Task: estimate the r²SCAN result for magnesium scandium selenide spinel.
Answer: K0 63 GPa

Q: What does r²SCAN+U give for orthorhombic BaMn2O4 (space group #57)?
A: The magnetic moment is 0.00 μ_B/atom.

Task: estimate the Boltzmann equation in r²SCAN result for Mg3HgO4 (space group Pmn21).
Answer: fraction of the phonon thermal conductivity carried by interband tunneling at 300 K (r2SCAN BTE) 3.04 %, κph anisotropy ratio (max/min, 300 K, r2SCAN-BTE) 1.58, lowest directional κL at 300 K (r2SCAN, phonon BTE) 8.30 W/mK, average phonon broadening relative to mode frequency at 300 K from the BTE with the r2SCAN functional 1.16 % and Tr(κL)/3 at 300 K from DFT (r2SCAN) and the Boltzmann transport equation 10.70 W/mK

Task: estimate the r²SCAN result for orthorhombic Ba3Zn4 (space group #63).
Answer: V/N 30.9 A^3/atom